Simulation summary

- amorphous Zr62N38: r²SCAN (remark: a learned potential made the glass) mass density ρ_m 6.462 g/cm³, formation energy E_f -1.21 eV per atom